EuPaO4 (space group R-3m, #166) / DFT-r2SCAN / electron mass (in the ab plane): 9.4 m_e / electron mass (along c): 7.5 m_e
CsAmPS4 (space group P2_1/m, #11) / r2SCAN+rVV10 / electron mass (along b): 0.50 m_e / electron mass (at 2° from c): 0.70 m_e / electron mass (at 2° from the normal to the bc plane): 0.92 m_e
NH4MnCl3 (space group P2_1/c, #14) / r2SCAN+U+rVV10 / electron mass (along a): 5.3 m_e / electron mass (along b): 6.6 m_e
Hg2TcF6 (space group P-1, #2) / DFT-r2SCAN / electron mass (at 9° from [11−1]): 0.37 m_e / electron mass (at 20° from [011]): 1.4 m_e / electron mass (at 21° from the normal to the bc plane): 2.0 m_e